Computed values

formula  case  theory  remark  result
surface-fluorinated bixbyite In2O3(111) (F coverage: 3.4 atoms/nm²)  ligand transfer F* + AlCl(CH3)2 → Cl* + AlF(CH3)2, which hands Cl to a top In atom (originally bonded to 3 O and 3 F), cell area 1.78 nm²  rev-vdW-DF2//r2SCAN+rVV10  not checked against measurements; the reagent may bind far more strongly at the surface's O  reactant adsorption energy before reaction (negative means binding) -2.05 eV
α-cristobalite SiO2(101) with a single-silanol density of 4.9 nm⁻²  reaction Sn-O-H* + Ti(OMe)4 → Sn-O-Ti(OMe)3* + MeOH (next cycle's ligand exchange; following O-H* + SnCl4 → O-SnCl3* + HCl and then O-SnCl3* + H2O → O-SnCl2(OH)* + HCl and then O-SnCl2(OH)* + H2O → O-SnCl(OH)2* + HCl and then O-SnCl(OH)2* + H2O → O-Sn(OH)3* + HCl; the grafted Sn is bonded to one O and one OH of the surface), simulation cell of area 1.63 nm²  r2SCAN+rVV10  not checked against measurements; the starting surface has a lower form  E_ads before reaction (negative = bound) -2.10 eV; overall reaction energy at the most favourable site found (isolated reactants → isolated products) -0.79 eV
Si(110) with H termination away from the reaction site  reaction Si3H8(g) → Si2H5* + SiH3* (dissociative adsorption) at two top atoms that face each other across a trough (bare Si and bare Si), surface supercell of 1.25 nm²  rev-vdW-DF2//r2SCAN+rVV10  not checked against measurements  reactant adsorption energy (negative if bound) -0.55 eV; E(product) − E(separated reactants) -2.51 eV
α-Al2O3(0001) hydroxylated to 15.3 bridging OH/nm²  reaction O-H* + AlMeCl2 → O-AlCl2* + CH4 (first ligand exchange), simulation cell of area 1.37 nm²  rev-vdW-DF2//r2SCAN+rVV10  not checked against measurements  E_ads before reaction (negative = bound) -2.25 eV; ΔE_rxn (separated reactants → separated products) -2.91 eV; overall reaction energy at the most favourable site found (isolated reactants → isolated products) -3.23 eV; ΔE (separated reactants → adsorbed products, before desorption) -3.13 eV; desorption energy of the gaseous byproduct 0.21 eV
(2×1) Ge(100) with one hydrogen atom chemisorbed on each atom of the surface dimers  etch step (*Ge)2(*GeH)GeBr + HF(g) → (*Ge)2GeBrF + *GeH2 (HF breaking the Ge-Ge dimer bond), in-plane cell area of 1.28 nm²  HSE06-D3(BJ)//r2SCAN+rVV10  not checked against measurements  E_ads of the reactant (negative if bound) -0.31 eV; energy change on forming the product from the separated reactants -0.24 eV
β-Si3N4(0001) terminated with 6.0 NH2 and 6.0 NH groups per nm²  reaction N-SiH2(NEt2)* + N2H4 → N-SiH2(NHNH2)* + HNEt2 (co-reactant's ligand exchange; following N-H* + SiH2(NEt2)2 → N-SiH2(NEt2)* + HNEt2; the grafted Si is bonded to one NH of the surface), simulation cell of area 1.50 nm²  RPBE//r2SCAN+rVV10  not checked against measurements  E_ads before reaction (negative = bound) 0.14 eV; ΔE_rxn (separated reactants → separated products) -0.32 eV; ΔE (separated reactants → adsorbed products, before desorption) 0.01 eV; desorption energy of the gaseous byproduct -0.33 eV
α-AlF3(11-20)  ligand transfer F* + Hhfac → hfac* + HF, which hands hfac to a top Al atom (originally bonded to 5 F), 1.39 nm² cell  RPBE//r2SCAN+rVV10  not checked against measurements  reactant adsorption energy before reaction (negative means binding) -0.28 eV; ΔE_rxn (separated reactants → separated products) -0.05 eV; reaction energy before product desorption, relative to the separated reactants 0.60 eV
Si0.5Ge0.5(100)-(2×1):H (one H per dimer atom)  etch step (*Si)GeF3 + HF(g) → *SiH + GeF4(g) (HF breaking the last Ge-Si back bond; once the site has reacted with 2 HF), reaction site: Ge, initial bonds to F: 1.73, 1.75 and 1.75 Å, to Si: 2.39 Å, bond broken: 2.39 Å, cell area: 1.22 nm²  HSE06-D3(BJ)//r2SCAN+rVV10 with a ωB97M-V cluster correction  not checked against measurements; one random arrangement of the alloy  E_ads of the reactant (negative if bound) -0.36 eV